DFT results

The (1 0 1) face of In2FeS4 (I-42m, no. 121) (9.9 Å film) was studied in LDA (remark: doubtful: it includes the strain energy of another functional's geometry), where its surface energy equals 0.68 J/m². The (10-10) face of Cu2Au7 (P-62m, no. 189) (13.3 Å film) was studied in BEEF-vdW (remark: doubtful: it includes the strain energy of another functional's geometry), where its surface energy equals 0.89 J/m².